Computed values

## monoclinic Li2 Nb1 O6 Ta1 (C2, no. 5)
PBE results
lattice constant a: 5.098 Å
lattice constant b: 9.723 Å
lattice constant c: 5.146 Å
density: 5.082 g/cm³
mean distance to the nearest neighbour: 1.984 Å
β of the conventional cell: 100.5 °

## rhombohedral Fe1 Pt1 (R-3m, no. 166)
PBEsol results
remark: not the ground state
lattice constant a: 2.684 Å
lattice constant c: 25.72 Å
density: 15.58 g/cm³
mean distance to the nearest neighbour: 2.555 Å
shortest distance from Pt to its first shell of neighbours: 2.600 Å
longest distance from Pt to its first shell of neighbours: 2.876 Å
measured: Fe1 Pt1 (P4/mmm): density 15.5 g/cm³ (equiatomic permanent-magnet alloy)

## monoclinic As1 B1 In1 P1 (Pm, no. 6)
PBEsol results
lattice constant a: 6.723 Å
lattice constant b: 3.641 Å
lattice constant c: 6.729 Å
density: 5.123 g/cm³
mean distance to the nearest neighbour: 2.192 Å

## ZrNbFe4 (P-3m1)
PBE results
lattice constant a: 4.891 Å
lattice constant c: 8.001 Å

## Mg2GeSiN4 (Pc), -0.75% uniaxial strain along [010]
PBE results
lattice constant a: 5.130 Å
lattice constant b: 5.388 Å
lattice constant c: 8.344 Å
density: 3.742 g/cm³
mean distance to the nearest neighbour: 1.852 Å
shortest distance from Mg to its first shell of neighbours: 2.073 Å

## trigonal F12 Ga1 Rb4 V1 (P-3m1, no. 164), under uniaxial strain of +3% in the [0001] direction
PBEsol results
lattice constant a: 5.895 Å
density: 3.632 g/cm³
mean distance to the nearest neighbour: 2.049 Å
shortest distance from Rb to its first shell of neighbours: 2.696 Å
longest distance from Rb to its first shell of neighbours: 2.951 Å
mean transverse strain: -0.316 %

## rhombohedral Hf1 O3 Zn1 (R3c, no. 161), +2% equibiaxial strain in (11-20)
PBE results
lattice constant a: 5.390 Å
lattice constant c: 14.75 Å
density: 7.973 g/cm³
mean distance to the nearest neighbour: 2.008 Å
shortest distance from Hf to its first shell of neighbours: 2.070 Å
longest distance from Hf to its first shell of neighbours: 2.157 Å

## monoclinic S1 Se1 Te2 Zn4 (Cm, no. 8)
PBEsol results
lattice constant a: 13.58 Å
lattice constant b: 4.096 Å
lattice constant c: 7.095 Å
density: 5.365 g/cm³
mean distance to the nearest neighbour: 2.429 Å
β of the conventional cell: 100.1 °